{"formula": "bare HfO2(-111) (monoclinic)", "case": "reaction MgCp2 → Mg(C5H5)* + C5H5* (dissociative adsorption), lateral cell size 1.31 nm²", "xc": "r²SCAN+rVV10", "length of the newly formed Mg–O bond in the product [Å]": 1.96, "length of the newly formed C–Hf bond in the product [Å]": 2.71}